Compound & Symmetry & System & Theory & Result \\
\hline
AlV$_4$MgC$_2$ & P$\bar{6}$m2 & - & r²SCAN+D3(BJ) & density of states within about 0.2 eV of the Fermi level 0.595 states/eV per atom \\
Ni$_4$PtFeMn$_4$ & - & slab cut parallel to the (110) plane, film thickness ~9 Å, plane indexed on the ordered lattice, Co replacing the outermost Mn atoms & PBEsol & density of states within about 0.2 eV of the Fermi level 0.863 states/eV per atom; spin polarisation near the Fermi level -42.02 %; largest spin moment on one atom 3.628 μB \\
Ti3RhPt2 & P4/mmm & (110) surface, 8.0 Å film & HSE06 & density of states within about 0.2 eV of the Fermi level 0.694 states/eV per atom \\
Ta3V2Mo3 & Immm & (010) surface, 11.2 Å film & PBEsol & density of states within about 0.2 eV of the Fermi level 0.940 states/eV per atom \\
Pd2Te & I4/mmm & (001) surface, 16.5 Å film & PBEsol & density of states within about 0.2 eV of the Fermi level 0.544 states/eV per atom \\
Rh2NiAl3 & P4/mmm & (110) surface, 8.4 Å film & MS-B86bl & density of states within about 0.2 eV of the Fermi level 0.405 states/eV per atom \\
Ag$_3$Te & P6$_3$/mmc & - & PBEsol & density of states within about 0.2 eV of the Fermi level 0.206 states/eV per atom \\
Au5Cu & P-62m & (10-10) surface, 12.7 Å film & WC & density of states within about 0.2 eV of the Fermi level 0.274 states/eV per atom \\